According to PBEsol, Hf₂WCN₂ [P3m1, no. 156] has a resistivity–mean free path product in the basal plane of 8.885 10⁻¹⁶ Ω m², a ρλ along the c-axis of 41.35 10⁻¹⁶ Ω m², a Poisson's ratio from the Hill-averaged bulk and shear moduli of 0.240, a speed of sound (longitudinal, polycrystalline) of 6.113 km s⁻¹, a polycrystalline shear wave velocity of 3.574 km s⁻¹ and a Debye temperature from elastic wave velocities of 526.9 K.
At the PBE level, fcc Cu (ε_biax = +1.6% in the (001) plane, all other strains zero) shows a resistivity–mean free path product in the basal plane of 6.884 10⁻¹⁶ Ω m², a ρλ along the c-axis of 6.944 10⁻¹⁶ Ω m², an E_strained − E_unstrained of 4.624 meV per atom and a ⟨σ_∥⟩ (tension positive) of 4.200 GPa.
According to PBE, B1 ScS (under biaxial strain of +1% in the (111) plane) has a resistivity–mean free path product in the basal plane of 8.693 10⁻¹⁶ Ω m² and a ρλ along the c-axis of 8.622 10⁻¹⁶ Ω m².
At the r2SCAN level, Hf₂TaC₂N [P3̄m1, no. 164] shows a resistivity–mean free path product in the basal plane of 10.98 10⁻¹⁶ Ω m², a ρλ along the c-axis of 23.30 10⁻¹⁶ Ω m², a Poisson's ratio from the Hill-averaged bulk and shear moduli of 0.213, a speed of sound (longitudinal, polycrystalline) of 6.358 km s⁻¹, a polycrystalline shear wave velocity of 3.838 km s⁻¹ and a Debye temperature from elastic wave velocities of 556.0 K.
At the PBEsol level, WTiC₂ [P6̄m2, no. 187] (at the lattice parameters of WMoC₂) shows a resistivity–mean free path product in the basal plane of 9.639 10⁻¹⁶ Ω m² and a ρλ along the c-axis of 10.66 10⁻¹⁶ Ω m².
According to PBEsol, face-centered cubic Au (under biaxial strain of +1% in the (001) plane) has a resistivity–mean free path product in the basal plane of 8.360 10⁻¹⁶ Ω m², a ρλ along the c-axis of 8.442 10⁻¹⁶ Ω m² and a ⟨σ_∥⟩ (tension positive) of 0.191 GPa.
At the r2SCAN level, Hf₂TiCN₂ [P3̄m1, no. 164] shows a resistivity–mean free path product in the basal plane of 9.071 10⁻¹⁶ Ω m², a ρλ along the c-axis of 11.74 10⁻¹⁶ Ω m², a Poisson's ratio from the Hill-averaged bulk and shear moduli of 0.213, a speed of sound (longitudinal, polycrystalline) of 6.873 km s⁻¹, a polycrystalline shear wave velocity of 4.149 km s⁻¹ and a Debye temperature from elastic wave velocities of 609.9 K.
According to PBEsol, AlB2-type ScB₂ has a resistivity–mean free path product in the basal plane of 9.065 10⁻¹⁶ Ω m² and a ρλ along the c-axis of 10.87 10⁻¹⁶ Ω m².
At the PBEsol level, 2H-Ag shows a resistivity–mean free path product in the basal plane of 7.973 10⁻¹⁶ Ω m² and a ρλ along the c-axis of 8.749 10⁻¹⁶ Ω m².
At the WC level, B2 AuZn [Pm-3m] (-0.5% uniaxial strain along [111]) shows a resistivity–mean free path product in the basal plane of 8.124 10⁻¹⁶ Ω m² and a ρλ along the c-axis of 8.011 10⁻¹⁶ Ω m².
At the PBEsol level, trigonal BaSi₂ shows a resistivity–mean free path product in the basal plane of 18.76 10⁻¹⁶ Ω m² and a ρλ along the c-axis of 25.64 10⁻¹⁶ Ω m².
According to r2SCAN, Hf₂Pd [I4/mmm, no. 139] (under biaxial strain of -1% in the (001) plane) has a resistivity–mean free path product in the basal plane of 12.09 10⁻¹⁶ Ω m², a ρλ along the c-axis of 11.60 10⁻¹⁶ Ω m², an E_strained − E_unstrained of 2.504 meV per atom and a ⟨σ_∥⟩ (tension positive) of -1.572 GPa.